DFT results

the study of a defect (r²SCAN, against HSE06's band edges) gives V on Ga's site in wurtzite GaN [P63mc] a defect's formation energy in mid-gap, under the growth that favours it of 0.97 eV.